Relaxed structures from a DFT study of the recoil ejection of F from the surface of initially bare Mo(110), then modified (added F: 1.2 per nm²)

They can include metastable forms, forms that only their symmetry keeps from distorting, and reference structures, such as a clean host or a free molecule. Many lattices were held, and may come from another functional. Learned potentials proposed many of the starting structures, and made any amorphous part.

A slab (1 F and 60 Mo atoms), relaxed in r2SCAN with the first 24 atoms held:
61
Lattice="10.4275 0 0 -3.7918 8.0437 0 0 0 24.3" pbc="T T F"
Mo 1.422 0.67 2
Mo 6.636 0.67 2
Mo -0.948 2.011 2
Mo 4.266 2.011 2
Mo 1.896 3.352 2
Mo 7.11 3.352 2
Mo -0.474 4.692 2
Mo 4.74 4.692 2
Mo -2.844 6.033 2
Mo 2.37 6.033 2
Mo 0 7.373 2
Mo 5.214 7.373 2
Mo 0 0 4.223
Mo 5.214 0 4.223
Mo 2.844 1.341 4.223
Mo 8.058 1.341 4.223
Mo 0.474 2.681 4.223
Mo 5.688 2.681 4.223
Mo -1.896 4.022 4.223
Mo 3.318 4.022 4.223
Mo 0.948 5.363 4.223
Mo 6.162 5.363 4.223
Mo -1.422 6.703 4.223
Mo 3.792 6.703 4.223
Mo 1.423 0.667 6.448
Mo 6.636 0.672 6.442
Mo -0.951 2.016 6.446
Mo 4.266 2.016 6.446
Mo 1.895 3.352 6.443
Mo 4.737 4.697 6.444
Mo 2.369 6.035 6.445
Mo 0 7.377 6.448
Mo 5.216 7.372 6.449
Mo 7.111 3.349 6.454
Mo -0.474 4.689 6.453
Mo -2.84 6.027 6.452
Mo -0.001 0.001 8.662
Mo 8.054 1.331 8.687
Mo 2.84 1.352 8.685
Mo 0.483 2.677 8.686
Mo 5.686 2.673 8.683
Mo -1.895 4.017 8.715
Mo 3.325 4.028 8.681
Mo 0.954 5.353 8.681
Mo 6.174 5.357 8.709
Mo -1.419 6.69 8.704
Mo 3.787 6.71 8.682
Mo 1.418 8.041 8.686
Mo 1.431 0.647 10.801
Mo 6.637 0.709 10.807
Mo 9.511 1.922 10.785
Mo 4.283 2.023 10.787
Mo 7.133 3.294 10.831
Mo 1.856 3.385 10.807
Mo -0.436 4.625 10.837
Mo 4.716 4.688 10.781
Mo 2.356 6.028 10.785
Mo 7.546 6.106 10.829
Mo 5.235 7.343 10.806
Mo 0.013 7.392 10.768
F -2.214 4.714 12.308
